Simulation summary

dissociative attachment of a free electron to SnFCl$_3$ (gas phase, products SnFCl$_2$⁻ and Cl) | ωB97M-V//ωB97X-D3(BJ) (remark: not checked against measurements) | thermochemical threshold at 0 K -0.54 eV
ZnO (wurtzite), Mg content 16.7% of cation sites, uniform switching path through layered-hexagonal, (0001) film, ε$_{biax}$ = -1%, one quasirandom Zn$_{40}$Mg$_8$O$_{48}$ cell | PBEsol | ferroelectric polarization P$_s$ along c, half of the total reversal 2P_s 88.5 μC cm⁻²
neutral C atom interacting with a neutral Kr atom in vacuum, lowest-lying state found, unrestricted orbitals | scalar-relativistic r²SCAN | N↑ − N↓ at 0.4 Å separation 4 | N↑ − N↓ at 0.45 Å separation 2 | N↑ − N↓ at 0.5 Å separation 2 | N↑ − N↓ at 0.6 Å separation 2 | N↑ − N↓ at 0.7 Å separation 2 | N↑ − N↓ at 0.8 Å separation 2
Cu(111) (clean surface), reaction MoO2Br2 → MoO2Br* + Br*, cell footprint 0.88 nm², gas pressure set to 10 Pa | transition-state theory on optB88-vdW//r²SCAN+rVV10 (remark: r2SCAN+rVV10 missed its lab check on sticking probabilities; a structure isn't fully relaxed; an unconfirmed saddle; with estimated vibrations) | log10(k/s⁻¹) from the adsorbed state at 250 °C 12.4 | log10 of the backward rate constant (s⁻¹) at 250 °C 8.2 | log10 of the forward turnover frequency in s⁻¹ at 250 °C, neglecting the reverse reaction 4.1
ordered Hf$_{0.5}$Zr$_{0.5}$O$_2$ [Pc], fluorine-on-oxygen substitution, atomically ordered alloy, global-minimum geometry for each charge state q | HSE06 (remark: not checked against measurements) | change in charged-state formation energy at E$_F$ = VBM, q = -1, hydrostatic ΔV/V = -1.5% 92 meV | change in charged-state formation energy at E$_F$ = VBM, q = -1, hydrostatic ΔV/V = +1.5% -103 meV | formation enthalpy change of the defect in charge state -1 with -2% equibiaxial strain in the (001) plane, Fermi energy at the valence-band edge -59 meV | formation energy relative to the unstrained crystal at -1% strain under [100] uniaxial stress, charge -1, Fermi energy at the valence band edge -26 meV | formation energy relative to the unstrained crystal at +1% strain under [100] uniaxial stress, charge -1, Fermi energy at the valence band edge 15 meV
Zr$_2$Al [I4/mcm], DFT-r2SCAN optimised crystal structure | PBEsol | a-axis ρ₀λ figure of merit in the constant-mean-free-path approximation 14.6 ×10⁻¹⁶ Ω m² | ρ₀λ product along c (constant mean free path approximation) 9.25 ×10⁻¹⁶ Ω m² | resistivity times electron mean free path (same λ for all states, from the directional mean of the conductivity) 12.2 ×10⁻¹⁶ Ω m²
CH$_2$N adsorbate on the Al/Ir-terminated IrAl(110) facet | r²SCAN+rVV10//rev-vdW-DF2 (remark: the same calculation in rev-vdW-DF2 missed its lab check) | formation energy taking CH$_4$(g), NH$_3$(g) and H$_2$(g) as reference states 1.14 eV
dissociative ionization of gas-phase SiF(NCO) by electron impact to give Si(NCO)⁺ + F + 2e⁻ | PBE0-D3(BJ)//ωB97X-D3(BJ) (remark: not checked against measurements) | thermochemical threshold at 0 K 13.17 eV
amorphous InGaZnO4 of low density (5.53 g/cm³), In atom (bonded to 5 O and 1 H; to 6 O without the defect; 1.95 Å from the defect) at an O vacancy holding one H (charge -1; as H on metal; the missing O was bonded to 2 In and 1 Zn; nearest metals In at 2.0 Å, In at 2.1 Å, Zn at 2.7 Å, Zn at 3.5 Å and In at 3.6 Å) | LAK on r²SCAN geometries (remark: such values missed their lab check, which had only other elements; a learned potential made the glass; it may ionize in a larger cell; metals trap two of the electrons, and in HSE06 such forms are almost never as stable as charge +1) | C_Q(¹¹⁵In) 247 MHz
loss of one Cl atom from adsorbed SiClF$_3$ to the surface, forming SiF$_3$* and Cl*, on Si-terminated TiSi$_2$ (C54) (111) | rev-vdW-DF2 (remark: not checked against measurements) | energy of reaction with all species adsorbed separately -0.49 eV
H in an interstitial site of the Σ3 (112)[1$\bar{1}$0] symmetric tilt boundary of CsCl-type NiAl, solute coverage 1.24 atoms/nm² | r2SCAN (remark: not checked against measurements) | E$_{seg}$ at the most stable site vs. the same site type in bulk NiAl (negative if bound) -0.36 eV
W(110)-(2×1)-O (0.5 ML, threefold hollow sites), reaction aniline → C6H6N* + H* (by C-H scission, with the H going to the surface's O), A = 1.13 nm² per cell | rev-vdW-DF2//r²SCAN+rVV10 (remark: not checked against measurements) | ΔE, separated reactants → adsorbed products -0.22 eV
Mo (molybdenum) [Im$\bar{3}$m], step along [010] on the (100) surface, vicinal model: unreconstructed (301), single-height steps, terrace width = 4.7 Å | RPBE on rescaled PBEsol geometries (remark: the same calculation in r2SCAN+rVV10 missed its lab check; not converged with the slab's thickness or the k-mesh) | ledge formation energy per edge repeat unit 56 meV | E$_{step}$ per unit length 17.5 meV/Å
non-crystalline In-Ga oxide of metal composition In:Ga = 1:1, H atom (neighbours Ga at 1.92 Å (which has 4 O); nearest O at 2.11 and 2.18 Å) with the most spin in its sphere at interstitial H (charge 0; as H on metal; nearest metals Ga at 1.9 Å, Ga at 2.5 Å, In at 2.7 Å, Ga at 2.7 Å and In at 2.7 Å) | HSE06 on r²SCAN geometries (remark: a learned potential made the glass; this form is never the stable one in HSE06) | ¹H isotropic hyperfine parameter a 1144 MHz | ¹H hyperfine interaction along the principal axis of weakest coupling 1139 MHz | principal hyperfine parameter A$_{ii}$ of ¹H (second largest in magnitude) 1143 MHz | ¹H HFCC (largest-magnitude principal component) 1150 MHz
polar Pca2₁ HfO$_2$ containing Al on 6.25% of cation sites together with compensating O-site vacancies on 1.56% of O sites, lattice-matched to the polar phase's (001) plane under -1% biaxial strain, own minimum-energy orientation, cation disorder from a single Hf$_{30}$Al$_2$O$_{63}$ SQS | r²SCAN+rVV10 | cell volume normalised by the number of cation sites 32.38 Å3 | σ$_{in}$-plane, mean (+ tensile, − compressive) -4.5 GPa
chain-C6 adsorbed on Ru(10-15), chain-C6: a chain of bare carbon atoms | r²SCAN+rVV10//rev-vdW-DF2 (remark: the same calculation in rev-vdW-DF2 missed its lab check) | reaction energy of formation from gaseous CH$_4$ and gaseous H$_2$ 8.43 eV
ZrO2 [P42/nmc], S on O's site, with the pure elements as reservoirs | rev-vdW-DF2 with HSE06 band edges (remark: not checked against measurements) | formation energy with the Fermi level at midgap 5.44 eV | most stable charge state with the Fermi level at midgap 0.00 e
bare MgO(100) surface, surface O atom (bonded to 4 Mg, and to Hf of the adsorbate; 0.5 Å above the adsorbate-free surface's top heavy atom) beside intact adsorbed HfCl4, coverage 0.71 × 10¹⁴ cm⁻² | HSE06 ΔSCF on r²SCAN+rVV10 geometries (remark: its lab check passed, but had no case like this; a bond of the surface opens) | O 1s core ionization energy (relative to the vacuum level of the surface with no adsorbate, calibrated using one experimental peak) 535.61 eV | O 1s binding energy shift relative to the substrate peak 1.91 eV
transition state of the gas-phase reaction Hf(N(CH3)2)3Cp + SiH(NH2)3 → HfH(N(CH3)2)2Cp + Si(NH2)3(N(CH3)2), singlet path, step 2 of 2; second reactant: a molecular model of a hydride on nitride; surface modeled: silicon nitride | ωB97X-D3(BJ) | Si–N separation for the bond created by the reaction 2.67 angstrom | Mayer bond order of the Si–N bond formed in the reaction 0.11
bare Cu$_2$O(111) surface, ordered monolayer of the thiol C11H25NS (R-SH → RS* + H*, R = 11-aminoundecyl, H* on a surface anion), 4.84 × 10¹⁴ molecules/cm², 3 per cell | rev-vdW-DF2 (remark: this kind of calculation missed its lab check; such tilts were far too large; a non-stoichiometric surface may be more stable; the molecules pull a cation off the surface, and may etch it) | mean chain tilt from the substrate normal 33.7 deg
aqueous-phase scission by H$_3$PO$_4$ of the In–O linkage in the [In(OH)$_3$–OSi(OH)$_3$]⁻ cluster representing a silicate of indium, explicit solvation by 3 further H2O, 1 mol dm⁻³ etchant, mechanism in which the metal first coordinates the new ligand | ωB97M-V/SMD//B3LYP-D4 (remark: this method missed its lab check; no saddle was found, so a constrained structure stands in for it; includes the metal's uptake of water; the metal may hold too few waters; forms with a further bridge, which can be much lower, were left out) | ΔE‡_el (separated reactants → TS1, In-O bond formation) -121.1 kJ/mol
N vacancy near the interface of Si$_3$N$_4$ deposited on the polar faces of GaN, 3.4 Å into amorphous Si$_3$N$_4$ from interface 1 (Ga face, (0001), of GaN), site bonded to 3 Si, E$_F$ at the GaN VBM, relative to N$_2$ molecules | r2SCAN (remark: one site in one model; not checked against measurements) | formation energy of the +1 charge state 3.43 eV | formation energy of the 0 charge state 5.54 eV | formation energy of the -1 charge state 8.17 eV
reaction C2H4* → CH2CH* + H* on Si-terminated ZrSi2(021) (axes c < a < b) | rev-vdW-DF2 (remark: not checked against measurements) | energy of reaction with all species adsorbed separately -0.32 eV
m-hafnium oxide, lithium interstitial, q = +1, w/o free-carrier scattering, directional avg. | HSE06 (partly with r²SCAN force constants) + T-matrix and Boltzmann transport (remark: the same calculation in r2SCAN missed its lab check on dopants that give free carriers; the defect's scattering is probably a little low; the host's anharmonic force constants fit less well than usual; rough, as an atom is too loosely held to be harmonic) | defect concentration at which κ$_{latt}$(300 K) is 10% below its defect-free value 1.1e+20 cm^-3